Computed values

[vdW-DF2] YLuTa2O8 (space group P2) (remark: doubtful: it includes the strain energy of another functional's geometry): E_f = -3.62 eV/atom
[SevenNet-0 (machine-learned potential)] HfZrTi2Si4 (space group Pm): E_f = -0.84 eV/atom
[GGA-PBEsol] SnPb2GeSe2S2 (space group Pm): E_f = -0.44 eV/atom
[SevenNet-0 (machine-learned potential)] rock-salt CaO (space group Fm-3m): E_f = -2.99 eV/atom; vs lab value: formation enthalpy = -634.3 kJ/mol, or -3.287 eV/atom (rock-salt, 298 K)